First-principles data

When gaseous LaCl (name: lanthanum monochloride) is calculated with B2GP-PLYP-D3(BJ)//ωB97X-D3(BJ) (remark: a ground state's spin is unsure; not a one-electron transition, so may not be a spectrum's first strong band), the vertical ionisation energy (VIE) is 5.72 eV.
When gaseous HfEt (name: ethylhafnium) is calculated with r²SCAN-D4//ωB97X-D3(BJ) (remark: not checked against measurements), the vertical ionisation energy (VIE) is 6.19 eV and the adiabatic ionization energy (rearranged cation) is 6.12 eV.
We ran r²SCAN-D4//ωB97X-D3(BJ) on gaseous Nb(NtBu)Cl (name: (tert-butylimido)chloroniobium) (remark: not checked against measurements) and found that its vertical ionisation energy (VIE) is 6.97 eV, its adiabatic ionisation energy is 6.78 eV and its EA_v is 0.92 eV.
We ran B2GP-PLYP-D3(BJ)//ωB97X-D3(BJ) on gaseous Cr(OH)2 (name: dihydroxochromium) (remark: not checked against measurements) and found that its vertical ionisation energy (VIE) is 8.53 eV, its adiabatic ionisation energy is 8.04 eV, its EA_v is 0.29 eV, its adiabatic electron affinity is 0.88 eV and its anion vertical detachment energy is 1.27 eV.